Simulation summary

Ba2GeSe4 in Ama2, -2.4% biaxial strain in the (001) plane | OFR2 | calculated energy band gap: 1.91 eV
Sr2SeTe in P4/mmm | SG4 | ΔEf: -1.80 eV atom⁻¹
NbNiCu2 in P4mm | HISS | calculated energy band gap: 0.00 eV
V2Ir3In in P4/mmm | r2SCAN+SOC | atomic volume: 14.7 A^3/atom
M-type LuTaO4 in C2/c | r2SCAN (remark: without LO-TO splitting) | highest optical phonon frequency at Γ: 824 1/cm
ordered MgS0.25Te0.75 in Cm, -1% biaxial strain in the (001) plane | PBE0 | calculated direct gap Eg,dir: 3.446 eV
SrMg2Ti2O7 in Imm2, -1% uniaxial strain along [100] | PBEsol | lowest optical phonon frequency at Γ (imaginary shown as negative): -70.54 1/cm | mean clamped-ion dielectric constant: 4.977 | zero-frequency electronic refractive index (directional average): 2.231
Zr2N2Se in P6_3/mmc, -0.5% biaxial strain in the (0001) plane | HSE06 | atomic volume: 15.0 A^3/atom
ordered CdPbS0.5Se1.5 in P3m1 | LDA | reciprocal of the direction-averaged inverse hole effective mass: 0.669 m_0
LaH2Br in R-3m, at 3 GPa | HSE06+D3 | calculated direct gap Eg,dir: 3.622 eV
MoP2 in C2/m, -3% biaxial strain in the (001) plane | r2SCAN | lowest optical phonon frequency at Γ (imaginary shown as negative): 190.5 1/cm
Zr3ScV4Ge4 in I4mm | r2SCAN | atomic volume: 16.9 A^3/atom